Computed values

compound  space group  case  method  remark  result
MnPt₂Cu₆(001)  No. 12  11.1 Å slab  r2SCAN+rVV10  not the ground state; doubtful: it includes the strain energy of another functional's geometry  E_surf 2.04 J/m²
Ga₇P₃As₂Sb₂  No. 8  neutral Ga vacancy (V_Ga) (next to 4 Sb), 42 atoms per supercell  optPBE-vdW  doubtful  cell spin magnetic moment 0.142 Bohr magnetons; maximum spin magnetic moment on a single atom 0.022 Bohr magnetons
CoAg₂Cu₃(112̄0)  No. 164  8.0 Å slab  HSE12s  doubtful: it includes the strain energy of another functional's geometry  E_surf 1.02 J/m²
chalcopyrite CdSnP2  I-42d  Pd substituting for Sn, 1 in 8  DFT-r2SCAN  -  energy of substitution 1.59 eV
chalcopyrite CuBSe₂  -  I replacing Se (I_Se), substitution level 1/16  PET-OMat-S (machine-learned potential)  -  energy of substitution 2.00 eV
SnSiGe₂  No. 115  Pb replacing Si (Pb_Si) (site 1 of 2), substitution level 1/8  DFT-r2SCAN  -  lattice parameter a 4.153 Å; unit cell dimension c 23.57 Å; ⟨dNN⟩ (dopant site, 4-fold coordination) 2.676 Å; change in cell volume per atom 2.347 %
Hf₃TiBi₄  No. 59  -  MACE-MPA-0 (machine-learned potential)  doubtful: it includes the strain energy of another functional's geometry  heat of formation -0.17 eV per atom
Ba₄PdP₂  No. 122  Co replacing Pd (Co_Pd), substitution level 1/4  DFT-r2SCAN  doubtful: the moment doesn't fit the electron count, so bands are partly filled on this k-mesh  calculated largest energy gap near the Fermi level 0.746 eV; calculated electronic gap between occupied and empty levels 0.000 eV